Q: What does r2SCAN give for Ba2PbInTi2Nb2O12(102) [No. 115]?
A: The E_surf is 0.90 J m-2.

Task: estimate the r2SCAN result for the (001) surface of BaPd2Al2 [I4/mmm].
Answer: E_surf 0.72 J m-2

Task: estimate the r2SCAN result for CaMg2Rh(010) [No. 62].
Answer: E_surf 0.86 J m-2

Q: What does r2SCAN give for Sr2CaOs9Pt3Sb36(01-11) [No. 147] (remark: may be polar)?
A: The E_surf is 1.16 J m-2.

Task: estimate the r2SCAN result for CaBe3O4(0001) [No. 190].
Answer: E_surf 1.00 J m-2

Task: estimate the r2SCAN result for Mg4Pd3Cu(310) [No. 229].
Answer: E_surf 1.42 J m-2

Q: What does r2SCAN give for BaSrSn(101) [No. 62]?
A: The E_surf is 0.56 J m-2.

Task: estimate the r2SCAN+rVV10 result for Sn2P2S6(01-15) [No. 148].
Answer: E_surf 0.21 J m-2

Q: What does r2SCAN+rVV10 give for the (01-13) surface of Ca2PtInGaAs3 [P-3m1]?
A: The E_surf is 0.95 J m-2.

Task: estimate the r2SCAN result for MgTa9MoGa(02-21) [No. 158].
Answer: E_surf 2.42 J m-2

Task: estimate the r2SCAN result for Lu3B5O12(001) [No. 53] (another cut) (remark: may be polar).
Answer: E_surf 2.07 J m-2

Q: What does r2SCAN give for Ca2Hg9Zn8(20-25) [No. 166]?
A: The E_surf is 0.42 J m-2.

Task: estimate the PBEsol result for the (100) surface of Ta4O [C2/m].
Answer: E_surf 2.43 J m-2

Q: What does r2SCAN give for LiCoB4(121) [No. 55]?
A: The E_surf is 1.98 J m-2.

Task: estimate the r2SCAN result for Cs2RbHf3Ge3SbO16(001) [No. 36] (remark: may be polar).
Answer: E_surf 0.87 J m-2

Q: What does r2SCAN give for PtCu6(10-17) [No. 166]?
A: The E_surf is 1.59 J m-2.

Task: estimate the r2SCAN result for Nb4Fe5Sb4(221) [No. 215].
Answer: E_surf 1.71 J m-2

Q: What does r2SCAN give for Fe2GeS4(201) [No. 111]?
A: The E_surf is 0.59 J m-2.

Task: estimate the r2SCAN result for ThCr2Si2-type BaPd2As2(112).
Answer: E_surf 0.57 J m-2

Task: estimate the PBEsol result for the (10-11) surface of Sr2Cu3Zn8Al6 [R-3m] (another cut).
Answer: E_surf 1.07 J m-2

Q: What does r2SCAN give for PdTl(20-21) [No. 194]?
A: The E_surf is 0.80 J m-2.

Task: estimate the r2SCAN+U result for langbeinite-type Cs2Ni2Mo3O12(110) (remark: perhaps lowered by a distortion).
Answer: E_surf 0.47 J m-2

Q: What does r2SCAN give for double perovskite Sr2InSbO6(010)?
A: The E_surf is 1.40 J m-2.

Q: What does r2SCAN+rVV10 give for Ag2HgTiS4(110) [No. 31]?
A: The E_surf is 0.33 J m-2.

Q: What does r2SCAN give for TiSn6O8(110) [No. 216]?
A: The E_surf is 0.33 J m-2.

Q: What does r2SCAN+rVV10 give for the (111) surface of TlSn2Br5 [P21/c]?
A: The E_surf is 0.23 J m-2.

Q: What does r2SCAN give for TiTaB2(110) [No. 11]?
A: The E_surf is 3.51 J m-2.

Task: estimate the r2SCAN+rVV10 result for CsTaI6(101) [No. 15].
Answer: E_surf 0.19 J m-2

Task: estimate the r2SCAN+rVV10 result for ZnTe2(221) [No. 205] (remark: may be polar).
Answer: E_surf 0.41 J m-2

Task: estimate the r2SCAN result for Pb4Sn2Ta2O13(111) [No. 20].
Answer: E_surf 0.95 J m-2

Q: What does r2SCAN give for CaO2(110) [No. 71]?
A: The E_surf is 0.58 J m-2.

Task: estimate the PBEsol result for Sc3SnB(100) [No. 221].
Answer: E_surf 1.46 J m-2